formula; case; functional; remark; result
underdense amorphous InGaZnO4 of density 5.24 g/cm³; O atom (bonded to 2 In and 1 Ga at 1.89 to 2.22 Å), defect-free, quenched sample 1; HSE06 on r²SCAN geometries; "such values missed their lab check; a learned potential made the glass"; C_Q(¹⁷O) 5.53 MHz
AlMe2Cl adsorbed on α-cristobalite SiO2(101) with 4.9 NH2 per nm²; coverage 0.61 per nm², intact; rev-vdW-DF2//r²SCAN+rVV10; "not checked against measurements; counts from the monomer, though the vapour can be largely dimers; the surface is metastable, as it has a lower form"; E_ads (negative for stable adsorption) -1.62 eV
O(2×2)/Ru(0001) surface with hcp-site O at 1/4 ML coverage; "O atom (in Cl3OW; bonded to W) of reacted WOCl4 (split into Cl3OW (on O and Ru) and Cl (on Ru)), coverage 0.99 per nm²"; r²SCAN+rVV10; other products may be lower; "d_O-W 1.69 angstrom; height above the topmost non-hydrogen atom of the adsorbate-free surface 1.7 angstrom"
surface-hydroxylated m-HfO2(-111) (2.3 OH_t and 2.3 OH_br per nm²); "O atom (in C5HF6O2; bonded to C, and to Hf of the surface; one of 2 alike) of reacted hexafluoroacetylacetone (enol) (split into C5HF6O2 (on Hf) and H (on O)), coverage 0.76 per nm²"; HSE06 ΔSCF on r²SCAN+rVV10 geometries; "not checked against measurements; other products may be lower"; core-level O 1s binding-energy shift (relative to O bonded to C in gaseous Hhfac) -1.74 eV